Computed values

With hybrid DFT (HSE06), we obtain for S on Cl's site in Sr2(CN2)Cl2 [C2/m] a (0/+1) donor level above the valence band of 0.57 eV, a (0/+1) donor level below the conduction band of 4.89 eV, a (−1/0) acceptor level above the valence band of 1.31 eV and a (−1/0) acceptor level below the conduction band of 4.15 eV.

Calculations on C16H34Cu2N8O2PtS4 [P-1, No. 2] with r2SCAN+rVV10 yield an atomisation energy per atom including spin-orbit effects of 4.20 eV atom⁻¹.

Calculations on the aluminum–aluminum complex (Al(Ge)–Al(Ge)) in hexagonal GeO2 with DFT (r2SCAN) (remark: the host may rearrange around Al_Ge–Al_Ge(+1); a lower state of Al_Ge–Al_Ge(+1) may be missing) yield a (−1/+1) transition level above the valence band of 0.50 eV.

With r2SCAN+rVV10 with HSE06 band edges, we obtain for the indium vacancy in ordered CuIn0.5Ga0.5TeSe [C2, No. 5] a (−1/0) acceptor level above the valence band of 0.03 eV, a (−1/0) acceptor level below the conduction band of 0.94 eV, a (−2/−1) double acceptor level above the valence band of 0.30 eV, a (−2/−1) double acceptor level below the conduction band of 0.68 eV, a (−3/−2) triple acceptor level above the valence band of 0.65 eV and a (−3/−2) triple acceptor level below the conduction band of 0.32 eV.

Calculations on the (01-12) surface of Ca2Ir3O8 [R-3m] (ending in half a plane of Ir over O) with DFT (r2SCAN) yield a surface energy σ of 1.31 J m-2.

Calculations on germanium-site gallium in Ge3SeS2 [P2_1/m, No. 11] (Wyckoff position 2e (0.34, 0.25, 0.83), at the chemical potential limit most favorable to the defect) with r2SCAN+rVV10 with HSE06 band edges yield a formation energy (charge 0, Fermi level at VBM) of 1.00 eV and a formation energy (charge -1, Fermi level at VBM) of 1.03 eV.

With r2SCAN with HSE06 band edges, we obtain for selenium-site antimony in skutterudite Rh2Ge3Se3 (Wyckoff position 18f (0.02, 0.19, 0.33), at the chemical potential limit most favorable to the defect) a defect formation energy at mid-gap of 0.16 eV.

Calculations on cadmium-site lithium in CsYCdSe3 [Cmcm, No. 63] (at the chemical potential limit most favorable to the defect) with r2SCAN+rVV10 with HSE06 band edges (remark: further charges may be stable) yield a defect formation energy at mid-gap of -0.37 eV.